Calculated properties

| compound | space group | case | functional | remark | result |
|---|---|---|---|---|---|
| spinel CdIn2O4 | - | ε_biax = -1.5% in the (001) plane | PBEsol | - | elastic strain energy 3.137 meV per atom; mean in-plane stress (negative in compression) -2.116 GPa |
| BaPbHfZrO6 | Pmmm | +1% uniaxial strain along [010] | PBEsol | - | elastic strain energy 0.976 meV per atom; stress along the uniaxial loading direction (positive for tension) 2.199 GPa |
| barium strontium titanium oxide BaSrTi2O6 | R3m, no. 160 | ε_biax = +0.75% in the (0001) plane | rigid-ion Morse (force field) | doubtful | elastic strain energy 1.626 meV per atom; mean in-plane stress (negative in compression) 2.745 GPa |
| magnesium cadmium sulfide MgCdS2 | R-3m, no. 166 | ε_biax = +0.75% in the (0001) plane | PET-OMat-S (machine-learned potential) | - | elastic strain energy 0.908 meV per atom; mean in-plane stress (negative in compression) 0.991 GPa |
| calcium rhodium oxide CaRh2O4 | Fd-3m, no. 227 | under +3% shear between [001] and [110] | PBE | - | elastic strain energy 2.119 meV per atom; shear stress 1.788 GPa |
| GeSc2Se2Te2 | I-4m2, no. 119 | ε_biax = +0.8% in the (001) plane | r2SCAN | - | elastic strain energy 1.481 meV per atom; mean in-plane stress (negative in compression) 1.170 GPa |
| BaSr2MgGe2O8 | P-3m1, no. 164 | ε_biax = -1.5% in the (0001) plane | SevenNet-l3i5 (machine-learned potential) | - | elastic strain energy 3.970 meV per atom; mean in-plane stress (negative in compression) -3.022 GPa |
| TiSn3S4Se4 | P3m1, no. 156 | +1.5% (0001) biaxial strain, out-of-plane dimension fixed | PBE+D3(BJ) | - | elastic strain energy 4.413 meV per atom; mean in-plane stress (negative in compression) 2.059 GPa |
| scandium gallium aluminum phosphide ScGaAl2P4 | P4/mmm, no. 123 | ε_biax = +1% in the (001) plane | GFN1-xTB (tight binding) | - | elastic strain energy 1.974 meV per atom; mean in-plane stress (negative in compression) 1.808 GPa |
| PbSnSSe | R3m, no. 160 | ε_biax = -0.8% in the (0001) plane | PBE+SOC | - | elastic strain energy 0.783 meV per atom; mean in-plane stress (negative in compression) -0.591 GPa |
| hafnium tungsten nitride HfWN2 | P-6, no. 174 | ε_biax = -2.25% in the (0001) plane | PBE | doubtful | elastic strain energy 23.62 meV per atom |
| zinc-blende CdTe | F-43m, no. 216 | under uniaxial strain of -4.5% in the [111] direction | Stillinger-Weber (force field) | - | elastic strain energy 9.671 meV per atom; stress along the uniaxial loading direction (positive for tension) -1.959 GPa |
| Fe2PtPdNi2 | P2/m | +0.75% shear strain between [001] and [010] | EAM (force field) | - | elastic strain energy 0.094 meV per atom; shear stress 0.320 GPa |
| cobalt nickel silicide CoNi3Si4 | Pm, no. 6 | ε_biax = -1.5% in the (010) plane | GFN1-xTB (tight binding) | doubtful: it relaxed to a cell whose proportions differ from the given one's by over 8% | elastic strain energy 2.162 meV per atom; mean in-plane stress (negative in compression) -1.977 GPa |
| Cd2ZnS2Se | I-4m2 | +0.5% biaxial strain in the (001) plane | Stillinger-Weber (force field) | - | elastic strain energy 0.421 meV per atom; mean in-plane stress (negative in compression) 0.558 GPa |
| tungsten molybdenum nitride WMoN2 | P-6m2, no. 187 | under +3.6% shear between [11-20] and [0001] | PET-MAD-S 1.6 (machine-learned potential) | - | elastic strain energy 9.947 meV per atom; shear stress 8.891 GPa |
| Ge5SiN8 | I-4, no. 82 | ε_biax = -0.5% in the (001) plane | PET-OMat-S (machine-learned potential) | - | elastic strain energy 0.482 meV per atom; mean in-plane stress (negative in compression) -1.353 GPa |
| 1T-TiS2 | - | ε_biax = +2% in the (0001) plane | GFN1-xTB (tight binding) | doubtful: it relaxed to a cell whose proportions differ from the given one's by over 8% | elastic strain energy 5.370 meV per atom; mean in-plane stress (negative in compression) 2.412 GPa |
| Ge2Bi2Te5 | Cm, no. 8 | ε_biax = -1% in the (100) plane | PBE | - | elastic strain energy 1.765 meV per atom; mean in-plane stress (negative in compression) -0.836 GPa |
| tantalum oxide Ta2O5 | Pmmn, no. 59 | ε_biax = +0.5% in the (001) plane | PBE | - | elastic strain energy 0.921 meV per atom; mean in-plane stress (negative in compression) 2.403 GPa |
| Sb4S3SeTe2 | - | two-dimensional (2D) nanosheet, uniaxial strain of -2.4% in the sheet plane, transverse to the shortest primitive vector | PET-MAD-S 1.6+D3(BJ) (machine-learned potential) | - | elastic strain energy 1.745 meV per atom; uniaxial membrane stress (negative in compression) -0.835 N/m |
| hexagonal CsCdBr3 | - | under uniaxial strain of +1% in the [11-20] direction | PBE+D3(BJ) | - | elastic strain energy 0.281 meV per atom; stress along the uniaxial loading direction (positive for tension) 0.256 GPa |
| gamma-AgI | - | ε_biax = +1.5% in the (001) plane | PET-OMAD-S (machine-learned potential) | - | elastic strain energy 0.673 meV per atom; mean in-plane stress (negative in compression) 0.218 GPa |
| CoPt3GeSi3 | Pm | -1% biaxial strain in the (010) plane | SevenNet-0 (machine-learned potential) | - | elastic strain energy 0.932 meV per atom; mean in-plane stress (negative in compression) -1.049 GPa |